DFT results

LDA (VWN) predicts that orthorhombic NaLiAg4Cl6 (space group Cmmm) (remark: doubtful: it includes the strain energy of another functional's geometry) has a mixing energy relative to NaAg2Cl3 and LiAg2Cl3 in the I4/mmm structure of 1.087 meV/atom.